First-principles data

bare Ru(0001) surface, reaction HfCp(NMe2)3 → C11H22HfN3* + H* (by C-H scission; HfCp(NMe2)3 = (cyclopentadienyl)tris(dimethylamido)hafnium) at a full inhibitor layer of 2,2,6,6-tetramethyl-3,5-heptanedione (enol) (bound by Hthd → C11H19O2* + ½ H2; 1.9 per nm²), less one molecule per cell,, 1.57 nm² supercell, gas pressure 10 Pa | transition-state theory on r²SCAN+rVV10 (remark: not checked against measurements; the inhibitors move aside, over an unknown barrier; with estimated vibrations) | Arrhenius Ea of the reaction from the adsorbed state at 250 °C 0.78 eV | log10 of the forward prefactor in s⁻¹ at 250 °C, with the adsorbed state as the initial state 13.1 | log10(k/s⁻¹) from the adsorbed state at 250 °C 5.6 | log10(k_rev/s⁻¹) at 250 °C 2.9 | log10 of the reaction probability per impingement at T = 250 °C 0.0
amorphous SiO2 with 4.1 OH per nm², carrying the product of O-H* + Ru(EtCp)(dmpd) → O-Ru(EtCp)* + Hdmpd, reaction Ru(EtCp)* + H2 → RuH* + EtCpH, 1.45 nm² cell, gas at 10 Pa | transition-state theory on r²SCAN+rVV10 (remark: not checked against measurements; one patch of a glass that a learned potential made; the precursor's own reaction is doubtful; the reference surface isn't in its lowest form; the reference surface relaxed to a lower form; the saddle may be that of another motion; the slab has a lower form; with estimated vibrations) | Arrhenius Ea of the reaction from the adsorbed state at 250 °C 1.45 eV | log10 of the forward prefactor in s⁻¹ at 250 °C, with the adsorbed state as the initial state 12.8 | log10(k/s⁻¹) from the adsorbed state at 250 °C -1.2 | log10(k_rev/s⁻¹) at 250 °C 3.2 | log₁₀ of the forward reaction rate per surface site (s⁻¹) at 250 °C, back reaction ignored -8.1